First-principles data

1. AcNbO$_{6}$Zr [No. 10]: PBE0 optical permittivity ε$_{opt}$ 3.91, frequency of the softest optical mode at the Brillouin-zone center 57 1/cm, maximum zone-center phonon frequency with LO-TO splitting 751 1/cm
2. BiO$_{5}$Sc$_{4}$ [No. 119]: r²SCAN E$_{form}$ -3.2 eV atom⁻¹
3. B$_{9}$Cd$_{2}$N$_{9}$ [No. 10], (0 0 1) facet: r²SCAN work function Φ 3.7 eV
4. VF$_{4}$ (vanadium tetrafluoride) [No. 14]: r2SCAN+U+rVV10 (remark: without scattering by spins) κ$_{L}$ along a at 300 K (BTE, r2SCAN+U) 1.64 W/(m K), r2SCAN+U phonon thermal conductivity in the b direction at 300 K from the Boltzmann transport equation 2.73 W/(m K), c-axis lattice thermal conductivity at 300 K from the Boltzmann transport equation with r2SCAN+U 4.02 W/(m K), orientation-averaged κ$_{ph}$ at 300 K with all elements monoisotopic (Boltzmann transport, r2SCAN with a Hubbard U correction) 2.62 W/(m K), lattice thermal conductivity along the most conductive direction at 300 K (dispersion-corrected r2SCAN+U) 4.0 W/(m K)